Au6CdZrSe6 [#146] (+0.75% biaxial strain in the (0001) plane) was studied in DFT (PBEsol), where its strain along the (0001) plane normal equals -0.556 %. Within PBE+D3(BJ), Hf2ZrSe6 [#164] (-1% biaxial strain in the (0001) plane) is found to have a strain along the (0001) plane normal of 0.380 %. Within DFT (PBEsol), NaGdSSe [#160] (-3% biaxial strain in the (0001) plane) is found to have a strain along the (0001) plane normal of 2.425 %. Within DFT (PBE), Na2LiF3 [#164] (-2% biaxial strain in the (0001) plane) is found to have a strain along the (0001) plane normal of 1.151 %. AlInGa2O6 [#164] (-1% biaxial strain in the (0001) plane) was studied in DFT (PBEsol), where its strain along the (0001) plane normal equals 0.799 %. Within DFT (PBE), Mg2HfGeO6 [R3] (+2.25% biaxial strain in the (0001) plane) is found to have a strain along the (0001) plane normal of -1.427 %. Zn2InGaO5 [#194] (+3% biaxial strain in the (0001) plane) was studied in DFT (PBEsol), where its strain along the (0001) plane normal equals -2.759 %. β-Si3N4 (-1% biaxial strain in the (0001) plane) was studied in DFT (PBE), where its strain along the (0001) plane normal equals 0.426 %. Within DFT (PBEsol), NbMoN2 [P-6m2] (-2% biaxial strain in the (0001) plane) is found to have a strain along the (0001) plane normal of 1.463 %. Within DFT (PBE), Au3AgSn4 [#146] (-0.5% biaxial strain in the (0001) plane) is found to have a strain along the (0001) plane normal of 0.830 %. Rh6PbGe [#187] (+1.2% biaxial strain in the (0001) plane) was studied in DFT (PBE), where its strain along the (0001) plane normal equals -0.953 %. Within PBE+D3(BJ), 2H-WSe2 (-1% biaxial strain in the (0001) plane) is found to have a strain along the (0001) plane normal of 0.403 %.